When the etch step (*Ge)2(*SiH)Ge• + NF3(g) → (*Ge)2(*SiH)GeF + NF2(g) (the dangling bond taking F from NF3) on Si0.5Ge0.5(100)(2×1) with two H per dimer (one on each atom) (periodic slab with a lateral area of 1.22 nm²) is calculated with transition-state theory on HSE06-D3(BJ)//r2SCAN+rVV10 with a ωB97M-V cluster correction (remark: r2SCAN+rVV10 missed its lab check on barriers; one random arrangement of the alloy; semilocal DFT tends to lower or remove radicals' barriers), the log10 of the rate of crossing the barrier in s⁻¹ (from the gas at 1 Torr, per free site, 25 °C) is -2.4, the log10 of the rate of crossing the barrier in s⁻¹ (from the gas at 1 Torr, per free site, 250 °C) is 0.0, the log10 of the rate of crossing the barrier in s⁻¹ (from the gas at 1 Torr, per free site, 600 °C) is 1.6 and the log10 of the rate constant of crossing the barrier in s⁻¹ (from the adsorbed state, 25 °C) is 6.1. When interstitial chromium in alpha-quartz GeO2 is calculated with HSE06 (remark: this charge state isn't settled), the distance from the Cr atom to its nearest neighbour, O (charge -1) is 1.86 Å. We ran rev-vdW-DF2 on a bilayer of GaSe-type GaInS2 (S-Ga-In-S from the bottom) on ZrS2 in AbC BccB stacking (bottom-up stacking notation, uppercase anions, strained into a commensurate 1×1 cell) (remark: not checked against measurements) and found that its energy relative to AbC AbbA stacking is 18.04 meV per unit cell, its interlayer spacing between the facing atomic planes is 3.085 Å, its electrostatic potential step (vacuum above minus below) is -348.7 mV, its interlayer shear mode of rigid layers is 13.7 cm-1 and its interlayer breathing mode of rigid layers is 33.6 cm-1. We ran ωB97M-V/C-PCM//B3LYP-D4 on the silicon nitride wet-etch step in which H2O cleaves the Si-N bond of the model cluster Si(NH2)2(OH)-NHSiH3 in aqueous solution (4 additional explicit water molecules, pure water, associative mechanism) (remark: this method missed its lab check) and found that its Gibbs energy of the third intermediate relative to the separated reactants (adduct, 25 °C) is 35.9 kJ/mol, its Gibbs energy of the fourth intermediate relative to the separated reactants (adduct, 25 °C) is 32.7 kJ/mol, its Gibbs energy of the fifth transition state relative to the separated reactants (Si-N breaks, 25 °C) is 41.9 kJ/mol and its Gibbs energy of the product complex relative to the separated reactants (25 °C) is -24.4 kJ/mol.